Computed values

CH3CH(CH2)CH3 overlayer on NiAl(110) with both Al and Ni exposed, 0.94 nm² cell by r2SCAN+rVV10//rev-vdW-DF2 (remark: not checked against measurements; the surface itself rearranges; a forced packing, past saturation) => mean formation energy per adsorbate (6.4 per nm², against CH4(g) and H2(g)) 3.69 eV
adlayer of atomic H on Al/Cu-terminated θ-CuAl2(101), 1.41 nm² cell by optB88-vdW//rev-vdW-DF2 (remark: not checked against measurements) => mean formation energy per adsorbate (0.7 per nm², against H2(g)) -0.23 eV, mean formation energy per adsorbate (4.3 per nm², against H2(g)) -0.25 eV, mean formation energy per adsorbate (6.4 per nm², against H2(g)) -0.16 eV, mean formation energy per adsorbate (21.3 per nm², against H2(g)) -0.01 eV